With r²SCAN, we obtain for HfZrMoAu [P4mm] a nearest-neighbour Hf–Mo distance of 2.85 Å, a nearest-neighbour Zr–Mo distance of 2.86 Å and a nearest-neighbour Hf–Au distance of 2.95 Å.